First-principles data

Al₂ZnMgSc₄ in R3̄m, rhombohedral | r2SCAN | mean Bader atomic volume of scandium: 13.4 Å^3 | mean Bader atomic volume of magnesium: 8.2 Å^3 | mean Bader atomic volume of zinc: 24.9 Å^3 | mean Bader atomic volume of aluminum: 36.1 Å^3
FeAsO₄ in I4̄, tetragonal | r2SCAN+U | mean Bader atomic volume of iron: 10.1 Å^3 | mean Bader atomic volume of arsenic: 7.9 Å^3 | mean Bader atomic volume of oxygen: 19.2 Å^3
Sn₄Te₂SeS in P2/m, monoclinic | r2SCAN+rVV10 | mean Bader atomic volume of tin: 24.2 Å^3 | mean Bader atomic volume of tellurium: 36.7 Å^3 | mean Bader atomic volume of selenium: 29.8 Å^3 | mean Bader atomic volume of sulfur: 27.4 Å^3
AlMn₃Ca₄O₁₀ in Pm, monoclinic | r2SCAN+U | mean Bader atomic volume of calcium: 11.8 Å^3 | mean Bader atomic volume of manganese: 8.9 Å^3 | mean Bader atomic volume of aluminum: 3.5 Å^3 | mean Bader atomic volume of oxygen: 13.9 Å^3
Zn₈IrNi₂ in C2/m, monoclinic | r2SCAN | mean Bader atomic volume of nickel: 12.8 Å^3 | mean Bader atomic volume of iridium: 19.8 Å^3 | mean Bader atomic volume of zinc: 12.2 Å^3
Ta₇DyO₁₉ in P6̄c2, hexagonal | r2SCAN | mean Bader atomic volume of dysprosium: 14.5 Å^3 | mean Bader atomic volume of tantalum: 8.9 Å^3 | mean Bader atomic volume of oxygen: 13.1 Å^3
In₄TlBr₅ in Immm, orthorhombic | r2SCAN+rVV10 | mean Bader atomic volume of thallium: 32.6 Å^3 | mean Bader atomic volume of indium: 31.5 Å^3 | mean Bader atomic volume of bromine: 38.9 Å^3
Zn₃AgIr₂ in Cmmm, orthorhombic | r2SCAN | mean Bader atomic volume of iridium: 18.6 Å^3 | mean Bader atomic volume of silver: 15.7 Å^3 | mean Bader atomic volume of zinc: 10.4 Å^3
C₂H₆FeO₆ in P2₁/c, monoclinic | r2SCAN+U+rVV10 | mean Bader atomic volume of iron: 9.8 Å^3 | mean Bader atomic volume of hydrogen: 3.1 Å^3 | mean Bader atomic volume of carbon: 6.2 Å^3 | mean Bader atomic volume of oxygen: 16.6 Å^3
In₂NbHf₅ in I4/mmm, tetragonal | r2SCAN | mean Bader atomic volume of hafnium: 19.7 Å^3 | mean Bader atomic volume of niobium: 23.0 Å^3 | mean Bader atomic volume of indium: 25.6 Å^3
BaIr in P63/mmc | r2SCAN | mean Bader atomic volume of barium: 28.7 Å^3 | mean Bader atomic volume of iridium: 31.9 Å^3
AlB2-type ScB₂ in P6/mmm, hexagonal | r2SCAN | mean Bader atomic volume of scandium: 9.3 Å^3 | mean Bader atomic volume of boron: 10.4 Å^3